Computed values

hexagonal GaRbSiO4 (P63, No. 173) by GGA-PBE -> energy of formation -2.31 eV/atom
Th3Au4 (R-3) by r²SCAN -> energy of formation -0.72 eV/atom